compound, space group, functional, result
SnFe₄Ti, #216, r²SCAN, V_zz at the Ti nucleus 0.00 ×10²¹ V/m²; V_zz at the Fe nucleus -9.98 ×10²¹ V/m²; electric field gradient asymmetry η at the iron nucleus 0.00; V_zz at the Sn nucleus 0.00 ×10²¹ V/m²
Zn₂GeSiAs₄, #121, r²SCAN, K 73.2 GPa